Within r²SCAN+rVV10, the surface formed by adsorbing HCl on bare rutile GeO₂(110) at an areal density of 1.9 nm⁻² (1.07 nm² surface cell) (remark: from a provisional projection; sensitive to the slab's thickness) is found to have a mean ICOHP per H–O bond, added H with 1 O neighbours of -8.91 eV and a mean BO(H–O) by ICOBI, added H bonded to 1 O of 0.73.